compound, symmetry, case, theory, remark, result
Ti2CSi, Pmn2_1, "(100) surface, 8.9 Å thin film", r2SCAN+rVV10, doubtful: it includes the strain energy of another functional's geometry, surface energy per unit area 2.26 J m⁻²
Cd2SiMoO7, Cm, -, HSE06@PBE, -, theoretical widest DOS gap near the Fermi level EF 4.153 eV; theoretical energy separation between the highest filled and lowest empty states 4.153 eV